Simulation summary

ilmenite-type ZnTiO3 (R-3) was studied in HSEsol, where its computed bandgap energy equals 4.73 eV. As measured, it has a band gap of 3.1 eV. PbSnSTe (R3m) was studied in r2SCAN meta-GGA, where its computed bandgap energy equals 0.42 eV. Sn2Bi2Te5 (Cm) was studied in HSE03, where its computed bandgap energy equals 0.00 eV. wurtzite CdS (P63mc) was studied in HSE06 hybrid DFT, where its computed bandgap energy equals 2.14 eV. Experimentally, it has a band gap of 2.42 eV (wurtzite, at Γ). ordered Cd0.25Mg0.75S (Amm2) was studied in HSE06@PBE, where its computed bandgap energy equals 3.57 eV. Within HSE03, Mg2CdZn3O6 (R3) (-1.2% uniaxial strain along [0001]) is found to have a computed bandgap energy of 2.73 eV. Within GW (G₀W₀@PBE), In2AlN3 (P-3m1) (at 8 GPa) is found to have a computed bandgap energy of 1.90 eV. An isolated sheet of GeSb2S4 was studied in PBE0@PBE, where its computed bandgap energy equals 1.16 eV.